Task: estimate the DFT-r2SCAN result for a Ti-on-B substitution in c-BN.
Answer: closest titanium–nitrogen distance, charge state 0 1.84 angstrom, distance of the Ti atom from the lattice site, charge 0 0.02 angstrom, closest titanium–nitrogen distance, charge state -1 1.86 angstrom and distance of the Ti atom from the lattice site, charge -1 0.11 angstrom